HSE06 ΔSCF on HSE06+D3(BJ) geometries predicts that an added S atom (bonded to 1 S at 2.02 Å and 1 Al at 2.41 Å with an angle of 120°; 0.6 Å into the amorphous Al2O3 from the interface) at S on O's site (charge +2; 0.6 Å into the amorphous Al2O3 from the interface) in a stack of non-crystalline Al<sub>2</sub>O<sub>3</sub> on top of a single MoS<sub>2</sub> monolayer (remark: atoms' shifts narrowly missed their lab check; one small model of the interface; includes a wider rearrangement of the stack; atoms move off their sites; includes this model's interface dipole) has a chemical shift of the S 2p line relative to its mean in defect-free monolayer MoS<sub>2</sub> of 0.63 eV.
r²SCAN+rVV10 predicts that phosphorus replacing selenium in ordered GeSe<sub>0.75</sub>S<sub>0.25</sub> [P-1] (an ordered alloy, on the 2i site with 3 Ge neighbours at a mean 2.56 Å) has a closest phosphorus–germanium distance, charge state -1 of 2.43 Å and a Δr(P) from the lattice site, q = -1 of 0.08 Å.
DFT-PBEsol gives the step along [0-11] (that of faces tilted towards (100)) on the (211) surface of W [Im-3m] (unreconstructed, one layer high, from the vicinal (833) surface with terraces 10.0 Å wide) (remark: such dipoles came out smaller than the few measured ones) a step dipole per period along the edge (positive values lower the work function) of 0.197 D.
HSE06 (relaxed in HSE06) gives one added water molecule (whole or as two hydroxyls) in amorphous In-Ga-Zn oxide (In:Ga:Zn = 2:1:2) (Fermi level at the conduction band minimum, against water vapour) (remark: a learned potential made the glass; not checked against measurements, and a related check on crystals missed; without dispersion) a standard deviation of the hydroxyl-pair formation energy over sites neighbouring voids, charge 0 of 0.33 eV.
HSE06 on r²SCAN geometries gives an O atom (bonded to 2 Ga and 1 Zn; to 2 In and 2 Ga without the defect; 1.59 Å from the defect) at interstitial H (charge -1; as a hydroxyl; nearest metals In at 2.6 Å, In at 2.6 Å, In at 2.6 Å, Ga at 2.7 Å and Zn at 2.9 Å) in amorphous In-Ga-Zn-O (In:Ga:Zn = 5:1:6) (remark: such values missed their lab check; a learned potential made the glass; it may ionize in a larger cell; metals trap two of the electrons, and in HSE06 such forms are almost never as stable as charge +1; includes a lasting rearrangement of the glass) a C_Q(¹⁷O) of -3.44 MHz.
harmonic transition-state theory on r²SCAN+rVV10//rev-vdW-DF2 predicts that the reaction N2* → 2 N* on Al/Cu-terminated θ-CuAl2(101) (remark: the same calculation in rev-vdW-DF2 missed its lab check on barriers) has a log10 k<sub>f</sub>(200 °C) in s⁻¹ of 3.9, a log10 k<sub>f</sub>(300 °C) in s⁻¹ of 4.8, a log10 k<sub>f</sub>(400 °C) in s⁻¹ of 5.4 and a log10 of the reactive sticking coefficient at 300 °C of -7.6.
r²SCAN+rVV10//rev-vdW-DF2 gives the reaction Co(tmeda)(CH3)Cl* → Co(tmeda)Cl* + CH3* on Co(0001) (tmeda: tetramethylethylenediamine) (remark: the same calculation in rev-vdW-DF2 missed its lab check; only an estimate, as no saddle converged) a transition-state energy relative to the adsorbed reactant of 0.53 eV.
r²SCAN ΔSCF on r²SCAN+rVV10 geometries predicts that a C atom (in C5H5; bonded to H and 2 C; C-C 1.41 to 1.45 Å; one of 2 alike) of the adsorbed product of the step MgCp2 → Mg(C5H5)* + C5H5* on bare Ge(100) in the p(2×2) buckled-dimer reconstruction (coverage 0.78 per nm²) (remark: its lab check passed, but had no case like this; the product may have lower forms) has an E<sub>B</sub>(C 1s) (adsorbate-free surface E<sub>vac</sub> = 0, calibrated to one experimental line) of 289.36 eV.